## Nb4W2Mo3 in I4/mmm
r2SCAN results
shear modulus G: 90 GPa
E: 239 GPa

## Tb₄Ru₃Cu in P4/mmm, tetragonal
r2SCAN results
shear modulus G: 47 GPa
E: 124 GPa

## alpha-quartz BeF₂
r²SCAN+rVV10 results
shear modulus G: 26 GPa
E: 60 GPa

## Nb2Ni5 in Ibam
r2SCAN results
shear modulus G: 74 GPa
E: 201 GPa

## D022 TiAl3 in I4/mmm
r2SCAN results
shear modulus G: 97 GPa
E: 228 GPa
lab value: shear modulus 93 GPa (tI8, polycrystal, average of single-crystal constants), Young's modulus 215 GPa

## Gd₃InO₆ in Ia3̄, cubic
r²SCAN+rVV10 results
shear modulus G: 53 GPa
E: 143 GPa

## V₃SiC in Cmcm, orthorhombic
r²SCAN+rVV10 results
shear modulus G: 128 GPa
E: 324 GPa

## CaAs₂P in P1̄, triclinic
r²SCAN+rVV10 results
shear modulus G: 31 GPa
E: 77 GPa

## K₂Pb₃I₈ in C2/m, monoclinic
r²SCAN+rVV10 results
shear modulus G: 3 GPa
E: 9 GPa

## TlCu7Ga8O16 in P1
r2SCAN results
shear modulus G: 27 GPa
E: 70 GPa

## YCrB4-type YbAlB₄
r2SCAN results
shear modulus G: 158 GPa
E: 364 GPa

## Hg₂CdSeS₂ in Cmc2₁, orthorhombic
r2SCAN results
shear modulus G: 15 GPa
E: 41 GPa